Calculated properties

## tantalum cobalt boride (TaCo2B4) [Immm]
DFT (r2SCAN) results
a-axis lattice constant: 3.027 angstrom
lattice constant b: 3.120 angstrom
unit-cell edge length c: 12.37 angstrom
density ρ: 9.722 g/cm³
average nearest-neighbour interatomic distance: 1.929 angstrom
shortest interatomic distance: 1.786 angstrom

## intermetallic YCuAl2 [C2/m], Ta_{Y} center (20-fold site), 1-in-9 replacement
hybrid DFT (HSE06) results
DOS within ~0.4 eV of E_F: 0.386 states/eV per atom